According to HSE06 on r2SCAN+rVV10 geometries, (Mg_Al, V_N) defect pair at the 180° domain wall parallel to (11-20) in hexagonal wurtzite AlN (armchair inversion domain wall kept flat as it moves, net defect charge +2, positions (0.333, 0.667, 0) and (-0.333, 0.333, 0) in the non-polar parent unit cell, 107 Å² of wall per defect pair) (remark: not checked against measurements) has a ΔE‡ for motion of the undefected domain wall, same area of wall of 2.017 eV.